Compound	Case	Theory	Remark	log10 kb (s⁻¹ per site, unit coverages) at 300 °C
TiF₂* + H* → TiF* + HF* on the Si-terminated C49-TiSi₂(021) surface (lattice parameters a < c < b)	-	harmonic transition-state theory on rev-vdW-DF2	this method missed its lab check on barriers; the saddle is only one stage's, and another may be higher; DFT didn't follow the whole path	10.5
step HI* + Cl* → HCl* + I* on Mo(110) with a preadsorbed Cl coverage of 8.9 nm⁻²	1.12 nm² cell	harmonic transition-state theory on rev-vdW-DF2	this method missed its lab check on clean surfaces' barriers; the layer rearranges into a higher form than its reference, and a lower one may exist	3.9
RuO₃* dissociation to RuO₂* + O* on C/Ru(0001) with 3.9 C atoms/nm²	1.02 nm² cell	harmonic transition-state theory on optB88-vdW//rev-vdW-DF2	the same calculation in rev-vdW-DF2 missed its lab check on clean surfaces' barriers; the layer rearranges into a higher form than its reference, and a lower one may exist; the search may have missed a lower arrangement of the layer	6.4